DFT results

| compound | space group | system | functional | remark | result |
|---|---|---|---|---|---|
| CaPt4Ag | No. 216 | - | GGA-PBEsol | - | volume per atom 17.5 Å³/atom |
| SrNiF6 | No. 148 | - | GGA-PBEsol | doubtful | a-axis lattice constant 5.119 Å; unit-cell parameter c 14.23 Å |
| LaHfN2I | No. 11 | at p = 2 GPa | GGA-PBEsol | without LO-TO splitting | ω_max(Γ) 671 1/cm |
| ScZn2 | P-3m1 | - | GGA-PBEsol | without LO-TO splitting | ω_max(Γ) 255 1/cm |